Within r2SCAN, CuNb4Te2Se6 (P63mc, no. 186) is found to have a largest atomic moment of 0.31 μB, a magnetisation of 0.00 T, a size of the spin polarisation at Fermi level of 0.00 % and a lead of parallel spins over the best other order of -5 meV per magnetic atom.
zinc-blende InAs (F-43m) was studied in HSE06, where its theoretical least direct gap equals 0.35 eV, its density equals 5.53 g/cm³ and its energy above competing phases equals -290 meV/atom. When InAs (F-43m) is measured, the band gap is 0.36 eV (zinc blende) and the density is 5.667 g/cm³ (zincblende).
Within r2SCAN, AgCu2PS4 (Pmn21) is found to have a density of 4.45 g/cm³, an energy above competing phases of -2 meV/atom and a cohesive energy of 3.56 eV/atom.
An antimony-on-tellurium substitution in In7Te10 (R32, no. 155) was studied in the study of a defect (r2SCAN+rVV10, against HSE06's band edges), where its defect's formation energy in mid-gap, under the growth that favours it equals 0.61 eV.
Within HSE06, Ag2Ta4O11 (R-3c, no. 167) is found to have an electronic permittivity of 4.99, a lowest optical vibration at Γ of 44 cm⁻¹ and a highest vibration at Γ, with the longitudinal shift of 896 cm⁻¹.
Sr9Ge5 (P63/m, no. 176) was studied in r2SCAN, where its formation energy equals -0.60 eV per atom.
Within r2SCAN, CuAuSn (I4/mmm, no. 139) is found to have a formation energy of -0.06 eV per atom.
Within r2SCAN, BiScSe3 (Pnma, no. 62) is found to have a mean surface energy of the equilibrium shape of 0.22 J/m², a share of the equilibrium shape on its main form of face of 60 %, a flatness of the equilibrium shape of 2.87, an elongation of the equilibrium shape of 1.16, a sphericity of the equilibrium shape of 0.73 and a formation energy of a 5 nm particle of -1.122 eV per atom.
TaRhAl (Pnma) was studied in r2SCAN, where its root-mean-square Fermi velocity equals 2.92 10⁵ m/s, its plasma frequency along a equals 2.74 eV, its plasma frequency along b equals 3.06 eV and its plasma frequency along c equals 3.01 eV.
Within RPBE, a (001) slab of CrGa2 (I4/mmm, no. 139) (slab: large) is found to have an adsorption energy of H by RPBE of 0.06 eV, an adsorption energy of OH by RPBE of -0.125 eV and an adsorption energy of H less that of OH by RPBE of 0.18 eV.
Within r2SCAN, RuNbO4 (C2/m, no. 12) (remark: the magnetic order is undecided) is found to have a largest atomic moment of 0.64 μB, a magnetisation of 0.17 T, a size of the spin polarisation at Fermi level of 96 % and a lead of parallel spins over the best other order of -1 meV per magnetic atom.
Within r2SCAN+rVV10, U2Tc (Fmmm, no. 69) is found to have a bulk modulus of 203 GPa.
Within r2SCAN+rVV10, SrRhBi2 (Immm, no. 71) is found to have an energy of the cheapest swap of two unlike atoms of 1.84 eV.
Ga4GeSb2Te (I-42m, no. 121) was studied in r2SCAN+rVV10, where its bulk modulus equals 55 GPa.
PbGeF6 (R-3, no. 148) was studied in PBE0, where its magnetic moment equals 0.00 μB per atom.
Within RPBE, a (114) slab of Pd4Au3Al (I4/mmm, no. 139) is found to have an adsorption energy of OH by RPBE of -0.19 eV, an adsorption energy of OOH by RPBE of 3.33 eV and an adsorption energy of OH less that of OOH by RPBE of -3.524 eV.